Calculated properties

trigonal InCeSrCl$_6$ (space group P$\bar{3}$1c) | r²SCAN+U | E$_{form}$: -2.3 eV per atom
trigonal Sn$_2$Hf$_4$CN (space group P$\bar{3}$m1) | DFT-r2SCAN | E$_{form}$: -1.0 eV per atom
monoclinic ULiK$_2$Se$_4$ (space group P2/m) | r²SCAN+rVV10 | E$_{form}$: -1.4 eV per atom
monoclinic AgTl$_2$NaI$_4$ (space group P2/m) | r²SCAN+rVV10 | E$_{form}$: -0.8 eV per atom